PBEsol+D3(BJ) gives α-LiGaO2 an orientationally averaged effective hole mass (harmonic average) of 1.477 m₀.

DFT-PBE gives orthorhombic Y2ScAlN4 (No. 25) (at the lattice parameters of Y2GaAlN4) an orientationally averaged effective hole mass (harmonic average) of 0.358 m₀.

DFT-r2SCAN gives BaTi2O5 (C2) (-2.4% biaxial strain in the (100) plane) an orientationally averaged effective hole mass (harmonic average) of 2.335 m₀.

GFN1-xTB (tight binding) gives MoSSe (P-6m2) (-1.5% uniaxial strain along [11-20]) (remark: doubtful) an orientationally averaged effective hole mass (harmonic average) of 1.488 m₀.